Relaxed structures from a DFT study of HNEt2 adsorbed on bare monoclinic HfO2(-111)

They can include metastable forms and reference structures, such as a clean host or a free molecule. Learned potentials proposed many of the starting structures, and made any amorphous part.

A slab (C4H11Hf36NO72), relaxed in r2SCAN+rVV10 with the first 36 atoms held:
124
Lattice="11.8704 0 0 -4.9449 11.0328 0 0 0 30" pbc="T T F"
O 7.925 3.174 5
O 2.319 6.852 5
O -3.286 10.529 5
O 10.59 0.415 5.448
O 4.985 4.093 5.448
O -0.62 7.771 5.448
O 4.385 0.5 5.553
O -1.22 4.177 5.553
O 5.045 7.855 5.553
O 8.164 0.628 5.949
Hf 9.442 2.306 5.904
O 2.559 4.306 5.949
Hf 3.837 5.984 5.904
O -3.046 7.983 5.949
Hf -1.768 9.662 5.904
O 1.771 1.988 6.135
O 8.036 5.665 6.135
O 2.431 9.343 6.135
Hf 3.791 2.556 6.16
Hf -1.815 6.234 6.16
Hf 4.451 9.911 6.16
Hf 6.25 0.095 6.445
Hf 0.579 0.316 6.425
Hf 0.645 3.773 6.445
Hf 6.844 3.994 6.425
Hf 6.91 7.45 6.445
Hf 1.239 7.671 6.425
O 5.826 2.099 6.943
O 0.221 5.776 6.943
O 6.486 9.454 6.943
O -0.571 2.208 7.154
O 5.695 5.886 7.154
O 0.089 9.564 7.154
O 8.513 3.061 7.492
O 2.908 6.738 7.492
O -2.697 10.416 7.492
O 3.739 2.893 8.132
O -1.862 6.582 8.128
O 4.394 10.259 8.133
O 6.643 0.18 8.5
O 1.035 3.859 8.495
O 7.295 7.538 8.496
O 0.227 0.267 8.734
O 6.489 3.938 8.736
O 0.889 7.622 8.736
Hf 5.493 2.018 9.032
Hf -0.118 5.701 9.031
Hf 6.132 9.389 9.049
O 4.213 0.432 9.188
O -1.395 4.114 9.172
O 4.869 7.781 9.183
Hf -0.288 2.242 9.272
Hf 5.979 5.921 9.267
Hf 0.379 9.602 9.273
Hf 8.539 3.546 9.493
Hf 2.934 7.217 9.499
Hf -2.67 10.896 9.498
O 9.649 1.68 9.599
O 4.037 5.346 9.58
O -1.559 9.029 9.587
Hf 2.768 3.755 9.739
Hf -2.839 7.436 9.731
Hf 8.399 0.067 9.773
O 1.759 1.84 10.047
O 8.025 5.526 10.027
O 2.42 9.197 10.06
O 7.225 1.914 10.282
O 1.611 5.592 10.278
O -3.981 9.275 10.266
O 4.513 2.874 10.649
O -1.094 6.549 10.646
O 5.16 10.211 10.655
O -0.242 2.788 11.268
O 6.011 6.412 11.274
O 0.412 10.108 11.281
O 8.814 3.611 11.604
O 3.219 7.238 11.608
O -2.372 10.935 11.622
O 2.428 3.686 11.835
O -3.18 7.367 11.823
O 8.055 0.015 11.887
Hf 1.401 1.791 12.326
Hf 7.599 2.038 12.32
Hf 7.674 5.479 12.337
Hf 2 5.687 12.326
Hf 2.076 9.141 12.339
Hf -3.608 9.368 12.308
O 0.197 0.132 12.497
Hf 4.455 3.228 12.616
O 6.47 3.812 12.624
Hf -1.141 6.915 12.61
O 0.874 7.482 12.607
Hf 5.12 10.581 12.727
O 5.694 1.492 12.869
Hf -1.204 3.498 12.851
O 0.102 5.17 12.888
Hf 5.07 7.151 12.86
O 6.367 8.835 12.853
Hf -0.524 10.837 12.868
O 9.441 1.713 13.234
O 3.864 5.287 13.231
O -1.731 8.958 13.214
O 3.252 1.69 13.334
O -2.34 5.379 13.326
O 3.915 8.981 13.332
O 0.278 2.553 13.778
O 6.592 6.288 13.776
O 0.994 9.959 13.778
H -3.664 10.539 14.675
H 8.337 0.125 14.934
H 10.819 0.802 15.013
N 5.494 10.885 15.038
H 6.324 9 15.439
C -4.009 10.493 15.711
C 4.154 10.937 15.685
C 6.425 10.023 15.809
H 3.933 9.929 16.04
H 1.052 0.472 16.106
H -3.348 9.819 16.256
H 9.2 1.934 16.398
C 9.032 0.931 16.798
H 6.127 10.024 16.863
H 8.049 0.918 17.273
H 9.781 0.742 17.57

A slab (C4H11Hf36NO72), relaxed in r2SCAN+rVV10 with the first 36 atoms held:
124
Lattice="11.8704 0 0 -4.9449 11.0328 0 0 0 30" pbc="T T F"
O 7.925 3.174 5
O 2.319 6.852 5
O -3.286 10.529 5
O 10.59 0.415 5.448
O 4.985 4.093 5.448
O -0.62 7.771 5.448
O 4.385 0.5 5.553
O -1.22 4.177 5.553
O 5.045 7.855 5.553
O 8.164 0.628 5.949
Hf 9.442 2.306 5.904
O 2.559 4.306 5.949
Hf 3.837 5.984 5.904
O -3.046 7.983 5.949
Hf -1.768 9.662 5.904
O 1.771 1.988 6.135
O 8.036 5.665 6.135
O 2.431 9.343 6.135
Hf 3.791 2.556 6.16
Hf -1.815 6.234 6.16
Hf 4.451 9.911 6.16
Hf 6.25 0.095 6.445
Hf 0.579 0.316 6.425
Hf 0.645 3.773 6.445
Hf 6.844 3.994 6.425
Hf 6.91 7.45 6.445
Hf 1.239 7.671 6.425
O 5.826 2.099 6.943
O 0.221 5.776 6.943
O 6.486 9.454 6.943
O -0.571 2.208 7.154
O 5.695 5.886 7.154
O 0.089 9.564 7.154
O 8.513 3.061 7.492
O 2.908 6.738 7.492
O -2.697 10.416 7.492
O 3.739 2.894 8.132
O -1.862 6.582 8.128
O 4.394 10.26 8.133
O 6.644 0.181 8.5
O 1.035 3.861 8.495
O 7.294 7.537 8.495
O 0.226 0.268 8.733
O 6.489 3.938 8.736
O 0.89 7.621 8.735
Hf 5.493 2.019 9.032
Hf -0.117 5.701 9.031
Hf 6.131 9.39 9.049
O 4.214 0.433 9.186
O -1.396 4.114 9.169
O 4.87 7.781 9.184
Hf -0.288 2.243 9.27
Hf 5.98 5.921 9.268
Hf 0.379 9.602 9.273
Hf 8.539 3.546 9.494
Hf 2.935 7.217 9.499
Hf -2.669 10.895 9.496
O 9.65 1.68 9.6
O 4.038 5.347 9.58
O -1.558 9.028 9.586
Hf 2.769 3.756 9.738
Hf -2.838 7.436 9.73
Hf 8.398 0.068 9.773
O 1.76 1.84 10.044
O 8.025 5.525 10.029
O 2.421 9.196 10.058
O 7.225 1.915 10.285
O 1.613 5.594 10.279
O -3.98 9.274 10.261
O 4.513 2.875 10.65
O -1.094 6.547 10.648
O 5.157 10.212 10.656
O -0.235 2.801 11.262
O 6.009 6.409 11.276
O 0.412 10.107 11.278
O 8.814 3.607 11.606
O 3.22 7.244 11.613
O -2.368 10.934 11.618
O 2.429 3.687 11.834
O -3.179 7.368 11.822
O 8.051 0.014 11.885
Hf 1.406 1.792 12.316
Hf 7.601 2.034 12.324
Hf 7.673 5.478 12.338
Hf 2.002 5.687 12.328
Hf 2.077 9.14 12.336
Hf -3.611 9.368 12.303
O 0.196 0.136 12.461
Hf 4.456 3.228 12.617
O 6.472 3.809 12.628
Hf -1.142 6.916 12.612
O 0.872 7.481 12.602
Hf 5.121 10.587 12.724
Hf -1.2 3.498 12.846
O 6.362 8.836 12.839
O 5.694 1.489 12.869
O 0.104 5.17 12.894
Hf 5.074 7.158 12.863
Hf -0.526 10.836 12.865
O 9.455 1.7 13.221
O 3.864 5.286 13.23
O -1.742 8.963 13.221
O 3.251 1.69 13.332
O -2.339 5.378 13.323
O 3.912 8.996 13.344
O 0.28 2.544 13.772
O 6.592 6.289 13.775
O 0.985 9.949 13.774
H -4.144 10.435 14.627
H 7.815 0.022 14.897
H 10.752 0.891 14.98
N 5.729 10.905 15.027
C 7.044 10.398 15.482
C 8.328 0.287 15.823
H 8.507 1.364 15.845
H 6.921 9.349 15.76
H 4.486 9.475 15.893
C 4.672 10.545 16.009
H 0.893 1.219 16.243
H 7.642 0.037 16.634
C 0.744 0.194 16.591
H -3.228 10.813 16.86
H 5.051 10.707 17.023
H 0.131 0.212 17.493

A slab (C4H11Hf36NO72), relaxed in r2SCAN+rVV10 with the first 36 atoms held:
124
Lattice="11.8704 0 0 -4.9449 11.0328 0 0 0 30" pbc="T T F"
O 7.925 3.174 5
O 2.319 6.852 5
O -3.286 10.529 5
O 10.59 0.415 5.448
O 4.985 4.093 5.448
O -0.62 7.771 5.448
O 4.385 0.5 5.553
O -1.22 4.177 5.553
O 5.045 7.855 5.553
O 8.164 0.628 5.949
Hf 9.442 2.306 5.904
O 2.559 4.306 5.949
Hf 3.837 5.984 5.904
O -3.046 7.983 5.949
Hf -1.768 9.662 5.904
O 1.771 1.988 6.135
O 8.036 5.665 6.135
O 2.431 9.343 6.135
Hf 3.791 2.556 6.16
Hf -1.815 6.234 6.16
Hf 4.451 9.911 6.16
Hf 6.25 0.095 6.445
Hf 0.579 0.316 6.425
Hf 0.645 3.773 6.445
Hf 6.844 3.994 6.425
Hf 6.91 7.45 6.445
Hf 1.239 7.671 6.425
O 5.826 2.099 6.943
O 0.221 5.776 6.943
O 6.486 9.454 6.943
O -0.571 2.208 7.154
O 5.695 5.886 7.154
O 0.089 9.564 7.154
O 8.513 3.061 7.492
O 2.908 6.738 7.492
O -2.697 10.416 7.492
O 3.738 2.892 8.132
O -1.862 6.58 8.128
O 4.394 10.258 8.134
O 6.644 0.18 8.5
O 1.034 3.86 8.495
O 7.294 7.537 8.496
O 0.227 0.268 8.732
O 6.488 3.937 8.736
O 0.89 7.621 8.736
Hf 5.492 2.018 9.032
Hf -0.118 5.701 9.031
Hf 6.132 9.389 9.049
O 4.215 0.432 9.189
O -1.396 4.114 9.175
O 4.87 7.782 9.188
Hf -0.289 2.241 9.271
Hf 5.978 5.92 9.267
Hf 0.381 9.602 9.274
Hf 8.538 3.544 9.493
Hf 2.934 7.217 9.5
Hf -2.669 10.896 9.496
O 9.647 1.68 9.595
O 4.035 5.346 9.578
O -1.558 9.027 9.585
Hf 2.768 3.755 9.739
Hf -2.838 7.435 9.73
Hf 8.399 0.066 9.775
O 1.757 1.839 10.048
O 8.024 5.525 10.028
O 2.42 9.196 10.061
O 7.224 1.912 10.283
O 1.611 5.593 10.28
O -3.978 9.275 10.261
O 4.511 2.875 10.649
O -1.093 6.549 10.648
O 5.166 10.219 10.657
O -0.247 2.782 11.269
O 6.004 6.4 11.274
O 0.41 10.101 11.284
O 8.811 3.606 11.605
O 3.216 7.242 11.614
O -2.368 10.933 11.617
O 2.424 3.685 11.835
O -3.18 7.364 11.822
O 8.054 0.011 11.887
Hf 1.4 1.788 12.325
Hf 7.594 2.032 12.323
Hf 7.67 5.475 12.335
Hf 1.996 5.686 12.328
Hf 2.074 9.144 12.349
Hf -3.607 9.367 12.302
O 0.209 0.124 12.499
Hf 4.451 3.226 12.616
O 6.468 3.808 12.627
Hf -1.145 6.913 12.613
O 0.87 7.48 12.613
Hf 5.124 10.568 12.73
Hf -1.212 3.496 12.848
O 6.361 8.824 12.822
O 5.687 1.488 12.865
O 0.097 5.165 12.885
Hf 5.065 7.148 12.857
Hf -0.529 10.836 12.87
O 9.43 1.708 13.239
O 3.859 5.284 13.23
O -1.745 8.962 13.226
O 3.247 1.69 13.333
O -2.343 5.378 13.325
O 3.916 8.989 13.349
O 0.265 2.54 13.778
O 6.586 6.284 13.773
O 0.986 9.957 13.781
H 10.905 0.928 14.81
H -4.142 10.44 14.893
N 5.724 10.979 14.988
H 8.646 0.356 15.259
H 6.446 8.297 15.345
C 6.924 10.395 15.636
C 4.513 10.954 15.845
H 4.243 9.911 16.012
C 6.747 8.978 16.14
H 0.324 0.016 16.453
H 7.702 8.617 16.527
H 9.906 1.713 16.973
H 6.023 8.922 16.953
C 9.604 0.678 17.154
H 8.648 0.694 17.681
H 10.34 0.219 17.816

A slab (C4H11Hf36NO72), relaxed in r2SCAN+rVV10 with the first 36 atoms held:
124
Lattice="11.8704 0 0 -4.9449 11.0328 0 0 0 30" pbc="T T F"
O 7.925 3.174 5
O 2.319 6.852 5
O -3.286 10.529 5
O 10.59 0.415 5.448
O 4.985 4.093 5.448
O -0.62 7.771 5.448
O 4.385 0.5 5.553
O -1.22 4.177 5.553
O 5.045 7.855 5.553
O 8.164 0.628 5.949
Hf 9.442 2.306 5.904
O 2.559 4.306 5.949
Hf 3.837 5.984 5.904
O -3.046 7.983 5.949
Hf -1.768 9.662 5.904
O 1.771 1.988 6.135
O 8.036 5.665 6.135
O 2.431 9.343 6.135
Hf 3.791 2.556 6.16
Hf -1.815 6.234 6.16
Hf 4.451 9.911 6.16
Hf 6.25 0.095 6.445
Hf 0.579 0.316 6.425
Hf 0.645 3.773 6.445
Hf 6.844 3.994 6.425
Hf 6.91 7.45 6.445
Hf 1.239 7.671 6.425
O 5.826 2.099 6.943
O 0.221 5.776 6.943
O 6.486 9.454 6.943
O -0.571 2.208 7.154
O 5.695 5.886 7.154
O 0.089 9.564 7.154
O 8.513 3.061 7.492
O 2.908 6.738 7.492
O -2.697 10.416 7.492
O 3.734 2.904 8.133
O -1.867 6.57 8.132
O 4.403 10.259 8.128
O 6.634 0.182 8.496
O 1.038 3.858 8.501
O 7.3 7.537 8.495
O 0.229 0.266 8.736
O 6.492 3.945 8.734
O 0.884 7.615 8.736
Hf 5.472 2.034 9.049
Hf -0.113 5.696 9.032
Hf 6.148 9.379 9.031
O 4.209 0.425 9.183
O -1.392 4.11 9.188
O 4.87 7.791 9.173
Hf -0.281 2.247 9.273
Hf 5.977 5.92 9.272
Hf 0.374 9.598 9.267
Hf 8.54 3.54 9.497
Hf 2.934 7.223 9.493
Hf -2.671 10.894 9.499
O 9.651 1.673 9.587
O 4.044 5.357 9.598
O -1.568 9.023 9.579
Hf 8.371 0.081 9.731
Hf -2.837 7.432 9.739
Hf 2.793 3.744 9.773
O 8.024 5.517 10.047
O 2.42 9.203 10.028
O 1.76 1.841 10.06
O 7.229 1.92 10.266
O 1.62 5.591 10.283
O -3.994 9.269 10.278
O -1.093 6.551 10.649
O 5.171 10.227 10.646
O 4.5 2.856 10.655
O -0.248 2.752 11.281
O 6.023 6.464 11.269
O 0.405 10.088 11.274
O 8.838 3.579 11.622
O 3.209 7.287 11.604
O -2.387 10.914 11.608
O 8.03 0.011 11.823
O -3.177 7.363 11.835
O 2.45 3.692 11.887
Hf 1.416 1.785 12.339
Hf 7.603 2.012 12.308
Hf 7.667 5.468 12.326
Hf 1.993 5.714 12.321
Hf 2.069 9.156 12.337
Hf -3.605 9.363 12.327
O 6.463 3.809 12.498
O 0.214 0.126 12.608
Hf -1.151 6.904 12.616
O 0.865 7.488 12.625
Hf 5.124 10.592 12.611
Hf 4.459 3.225 12.727
O 5.706 1.479 12.851
Hf -1.184 3.481 12.868
O 0.089 5.168 12.869
Hf 5.061 7.174 12.852
O 6.367 8.846 12.888
Hf -0.535 10.828 12.859
O 9.479 1.602 13.214
O 3.835 5.389 13.236
O -1.742 8.963 13.231
O 3.255 1.625 13.332
O -2.353 5.367 13.334
O 3.925 9.056 13.327
O 0.333 2.603 13.778
O 6.544 6.23 13.778
O 0.986 9.965 13.776
H 7.546 3.196 14.676
H 2.734 3.8 14.94
N 4.835 3.521 15.039
H 5.212 4.472 15.02
H 5.672 1.636 15.425
C 7.202 3.134 15.712
C 3.495 3.565 15.688
C 5.768 2.657 15.804
H 3.272 2.552 16.026
H 7.315 4.141 16.121
H 7.867 2.455 16.246
H 3.598 5.583 16.435
C 3.429 4.574 16.818
H 5.469 2.647 16.858
H 2.446 4.553 17.292
H 4.178 4.372 17.587
